{"formula": "Mo4 Ta3", "sg": "R3m", "xc": "PBEsol", "density of states within about 0.2 eV of the Fermi level [states/eV per atom]": 0.512, "shear modulus (Hill average) [GPa]": 103.7, "Young's modulus (Hill average) [GPa]": 273.4, "elastic constant C11 [GPa]": 383.0, "elastic constant C12 [GPa]": 176.2, "elastic constant C13 [GPa]": 196.0}
{"formula": "Ba3 Ge1 N1", "sg": "Pm-3m", "case": "keeping the Ba₃SnN lattice", "xc": "HISS", "density of states within about 0.2 eV of the Fermi level [states/eV per atom]": 1.264}
{"formula": "Ag1 Sc1 Te2", "sg": "R3m", "xc": "SevenNet-0 (machine-learned potential)", "formation energy [eV/atom]": -0.8}
{"formula": "Pd1 Rh1 Ti4", "sg": "P4/mmm", "xc": "MACE-MPA-0 (machine-learned potential)", "volume [Å³/atom]": 16}